formula, space group, case, method, remark, result
CH2C(O)CHCCHC* on Ru(0001), -, -, rev-vdW-DF2, this method missed its lab check, "ΔEf (vs. CH4(g), H2O(g), H2(g)) 5.16 eV"
aqueous cleavage of the Si-O bond of Si(CH3)3-OSi(CH3)2(OSi(CH3)3) by OH⁻, -, "microsolvated by 3 extra waters, 1 mol/L etchant, associative route", PBE0-D3(BJ)/SMD//B3LYP-D4, this method missed its lab check, "free energy of the pre-reaction complex with respect to the isolated reactants at 25 °C 34.7 kJ/mol; Gibbs free energy change at 25 °C from the separated reactants to transition state 1 (Si-O bond-forming step) 89.3 kJ/mol; ΔG(INT) vs. separated reactants (adduct, 25 °C) 78.9 kJ/mol; ΔG of TS2 vs. separated reactants (Si–O cleavage, 25 °C) 96.3 kJ/mol; G(product complex) − G(separated reactants) at 25 °C 20.1 kJ/mol"
Si(100)-(2×1):F with one F on each dimer atom, -, "etch step F(g) → F (on its neighbour Si), with the surface's Si-Si parted (the first reaction of F• near the Si-Si back bond of (*Si)2(*SiF)SiF), 1.18 nm^2 surface supercell", HSE06-D3(BJ)//r2SCAN+rVV10, not checked against measurements, reaction energy from the separated reactants to the product -3.13 eV
cubic Y2O3, -, "O_{i} center, charge -2, atom: Y with 7 O at 2.22 to 2.51 Å, 2.2 Å from the defect", PBEsol ΔSCF on r2SCAN geometries, "such values missed their lab check, which had only other elements", Y 3d binding energy shift with respect to the corresponding site in the pristine bulk -0.70 eV; Y 3d core-level binding energy shift relative to the average over Y sites in the perfect crystal -0.73 eV
chlorine atom replacing oxygen in a free-standing SnO monolayer, -, -, dielectric-dependent range-separated hybrid r2SCAN, -, "charge state with the lowest formation energy at midgap EF 1 e; stable charge state, max. 1 e; q_min (stable charge states) -1 e"
non-crystalline SiO2 with 4.1 surface OH groups per square nanometer, -, "reaction O-H* + LaCp3 → O-La(C5H5)2* + CpH (LaCp3 = tris(cyclopentadienyl)lanthanum), 1.45 nm² supercell, gas pressure 10 Pa", transition-state theory on optB88-vdW//r2SCAN+rVV10, r2SCAN+rVV10 missed its lab check on sticking probabilities; one patch of a glass that a learned potential made; the slab has a lower form, "Arrhenius Ea of the reaction from the adsorbed state at 250 °C 0.50 eV; log k (base 10, k in s⁻¹) for the surface reaction from the adsorbed state at 250 °C 7.6; log10 of the rate constant of the reverse reaction in s⁻¹ at 250 °C 5.3; log10 of the reaction probability per surface collision at 250 °C 0.0"
a-GaZnO (Ga:Zn = 2:1), -, "Ga atom (with a share of the trapped electrons; neighbours O at 1.88, 1.90 and 1.95 Å; nearest metal Ga at 2.40 Å; 2.98 Å from the defect) at an O vacancy holding one H (charge -1; as H on metal; the missing O was bonded to 3 Ga; nearest metals Ga at 1.9 Å, Ga at 1.9 Å, Ga at 2.3 Å, Zn at 3.2 Å and Ga at 3.3 Å)", LAK on r2SCAN geometries, "such values missed their lab check; a learned potential made the glass; metals trap two of the electrons, and in HSE06 such forms are almost never as stable as charge +1", ⁷¹Ga NMR quadrupolar coupling parameter C_Q 22.3 MHz; EFG asymmetry parameter η 0.48
pair of neutral Cr and Pb atoms in vacuum, -, "lowest-lying state found, central collision (b = 0), energy in the centre-of-mass frame", scalar-relativistic Hartree-Fock, "not checked against measurements; lacks spin-orbit coupling, which matters here", minimum internuclear distance at a collision energy of 1 eV 2.253 angstrom; minimum internuclear distance at a collision energy of 3 eV 2.059 angstrom; minimum internuclear distance at a collision energy of 10 eV 1.772 angstrom; minimum internuclear distance at a collision energy of 30 eV 1.485 angstrom; minimum internuclear distance at a collision energy of 100 eV 1.176 angstrom
"gas-phase ion-pair formation e⁻ + 1,4-C6H4(NH2)2 → C6H7N2⁺ (SMILES [NH]c1ccc(N)cc1) + H⁻ + e⁻", -, "parent molecule: 1,4-diaminobenzene", PBE0-D3(BJ)//ωB97X-D3(BJ), not checked against measurements, thermochemical threshold Eth(0 K) 9.69 eV
SiClI(ads) → SiI(ads) + Cl(ads) on Si-terminated IrSi(011) (axes b < a < c), -, -, harmonic transition-state theory on optB88-vdW//rev-vdW-DF2, the same calculation in rev-vdW-DF2 missed its lab check on barriers; an adsorbate has partly split, "log10(k_rev/s⁻¹) at 300 °C, per site at unit coverages 8.5"
reactant complex of the gas-phase silylation Cu(Me-amd) + Si2H6 → Cu(SiH3) + SiH3N(C(CH3)(NCH3))(CH3), -, "singlet; Me-amd: N,N'-dimethylacetamidinate", r2SCAN-D4//ωB97X-D3(BJ), not checked against measurements, "enthalpy minus the summed enthalpies of the isolated reactants, all at 298 K -155.7 kJ/mol"
Si-rich antiphase boundary on (0 0 1) with displacement vector 1/3[0 0 1] in C11b MoSi2, -, -, r2SCAN + Landauer transport, "this method missed its lab check on pure metals' clean boundaries; sensitive to the cell, as the crystal has few channels", areal resistance 3.38 fΩ m²; average reflection probability R 28.8 %; Landauer–Büttiker conductance per unit area 0.08515 ×10¹⁵ S/m²
gas-phase electron-impact dissociative ionization e + SiFBr2 → SiBr2⁺ + F + 2e, -, -, PBE0-D3(BJ)//ωB97X-D3(BJ), not checked against measurements, thermochemical threshold Eth(0 K) 13.74 eV
removal of one hydrogen atom from an isolated AlH3(AsH3) molecule to leave AlH2(AsH3), -, -, B2GP-PLYP-D3(BJ)//ωB97X-D3(BJ), not checked against measurements, dissociation energy at 0 K 3.53 eV
the reaction CH3N(CH2)NH2* + O* → CH3N(CH)NH2* + OH* on W(110), -, -, RPBE//rev-vdW-DF2, -, barrier height from the separately adsorbed reactants 1.36 eV
"Si-Br bond breaking in SiH3-Br (etchant: HF, solvent: water)", -, "extra explicit waters: 3, etchant: 1 M, mechanism: direct (no adduct), path: alternative to the lowest found", r2SCAN-D4/SMD//B3LYP-D4, this method missed its lab check, "overall free-energy barrier ΔG‡ (25 °C, largest climb from the reactants or any earlier minimum) 28.2 kJ/mol"
m-HfO2, -, "As_{O} center, lowest-energy structure taken separately for each charge", HSE06, not checked against measurements, "transition level ε(+/-) measured from the VBM 3.56 eV; ∂(ε(+1/-1) − E_VBM)/∂P -5 meV/GPa; d(EC − ET)/dp, +1/-1 level 6 meV/GPa"
pristine Cu(111), -, "reaction [C4H9S]* + Hf(NO3)4 → NO3* + [C4H9S]Hf(NO3)3 at a full inhibitor layer of butanethiol (bound by BuSH → C4H9S* + ½ H2; 6.1 per nm²), 1.48 nm² supercell, gas pressure 10 Pa", transition-state theory on optB88-vdW//r2SCAN+rVV10, "not checked against measurements; a surface atom is drawn up, over an unknown barrier; an inhibitor lifts off the surface, over an unknown barrier; from a constrained structure, not a true saddle; includes a rearrangement of the surface; the top may be a constrained point on the way into the layer; with estimated vibrations", "log k (base 10, k in s⁻¹) for the surface reaction from the adsorbed state at 250 °C -10.9"
NMe3 adsorbed on bare α-Al2O3(0001), -, "molecular adsorbate, areal density 0.73 nm⁻²", rev-vdW-DF2//r2SCAN+rVV10, -, "electronic adsorption energy ΔE_ads, exothermic negative -2.10 eV"
reaction Ru(acac)2* → Ru(acac)* + acac* on Al-terminated RuAl(100), -, acac: acetylacetonate, harmonic transition-state theory on r2SCAN+rVV10//rev-vdW-DF2, the same calculation in rev-vdW-DF2 missed its lab check on barriers, "log10(kf/s⁻¹) at 200 °C 3.8; log10(kf/s⁻¹) at 300 °C 5.5; log10(kf/s⁻¹) at 400 °C 6.7; log10(k_rev/s⁻¹) at 300 °C, per site at unit coverages 12.1"
gas-phase abstraction Ru(EtCp)(dmpd) + CH3 → Ru(cyclo[C(CH2CH2)CHCHCHCH])(dmpd) + CH4, -, "dmpd: 2,4-dimethylpentadienyl", transition-state theory with Eckart tunneling on r2SCAN-D4//ωB97X-D3(BJ), not checked against measurements, log10(k∞/cm³ molecule⁻¹ s⁻¹) at 100 °C -19.1; log10(k∞/cm³ molecule⁻¹ s⁻¹) at 200 °C -17.9; log10(k∞/cm³ molecule⁻¹ s⁻¹) at 300 °C -17.1; log10(k∞/cm³ molecule⁻¹ s⁻¹) at 400 °C -16.5
Al, Fm-3m, "complex of substitutional Ti_Al with off-centre S_Al, 108-atom host supercell", RPBE on rescaled r2SCAN geometries, "not checked against measurements; takes r2SCAN's k-mesh correction, which is too large for this functional; may include binding to the vacancy beside S; the interaction reaches far, so further shells and periodic images may matter; only an order of magnitude, with no vibrational entropy", "common logarithm of the equilibrium pair formation constant at 100 °C (pairs over the product of unbound solutes, each normalised per host atom, at infinite dilution) 3.3; common logarithm of the equilibrium pair formation constant at 400 °C (pairs over the product of unbound solutes, each normalised per host atom, at infinite dilution) 2.3"
electron-impact ion-pair formation from gas-phase CF3CH2OH giving CF3CHOH⁺ and H⁻, -, "parent molecule: 2,2,2-trifluoroethanol", B2GP-PLYP-D3(BJ)//ωB97X-D3(BJ), not checked against measurements, thermochemical threshold Eth(0 K) 11.70 eV
Na2Si2O5 (amorphous), -, "reaction Si-O + H2O → Si-OH + H-O of one molecule with one Si-O bond, at one 1.57 Å bond picked for a low transition state, with the attacked Si bonded to 4 O, and the leaving O to 1 Si and 3 Na at angles of 119°, 119° and 120° to the bond, in the product", r2SCAN+rVV10, a learned potential made the glass; other bonds change too; the attacked bond doesn't fully break, internuclear distance r between the attacked silicon and the leaving oxygen 1.67 angstrom; Si(attacked)–O(molecule) distance 1.81 angstrom; separation of the migrating hydrogen from the molecule-derived oxygen 2.16 angstrom; distance between the leaving O and the transferred H 0.99 angstrom